DFT results

According to r²SCAN, tetragonal CaFeIrP₂(100) surface (I4̄m2) (thickness t = 5.8 Å) (remark: doubtful: the cells may differ in a second way, such as a distortion that only some of them made, so their differences needn't come from the stated change) has an E_vac − EF of 4.10 eV.